When Ir(acac)3* ⟶ Ir(CH₃C(O)CC(CH₃)O)(acac)2* + H* over Ir(111) at a precoverage of 3.1 C₂H₅ nm⁻² (1.61 nm² cell, acac: acetylacetonate) is calculated with harmonic transition-state theory on r2SCAN+rVV10//rev-vdW-DF2 (remark: the same calculation in rev-vdW-DF2 missed its lab check on clean surfaces' barriers; the barrier may be too high, as the path starts above the reactants' lowest state; may be too fast, as any rise to the separated fragments isn't counted), the log10 of the rate constant of the forward reaction in s⁻¹ at 200 °C is 7.2, the log10 of the rate constant of the forward reaction in s⁻¹ at 300 °C is 8.1 and the log10 of the rate constant of the forward reaction in s⁻¹ at 400 °C is 8.8.